Calculated properties

Compound & Case & Method & Remark & Ground-state Bader charge of O [e] & q$_{Bader}$(O) with the core hole (hole charge included) [e] \\
\hline
amorphous SiO2 with 2.1 OSiMe3 and 2.1 OH per nm² & surface O atom (bonded to H and Si; accepting an H bond from O, donating an H bond to O; 3.8 Å below the surface's top heavy atom) & r2SCAN on r2SCAN+rVV10 geometries & one small patch, and a learned potential made the glass; the surface is metastable, as it has a lower form & -1.45 & -0.86 \\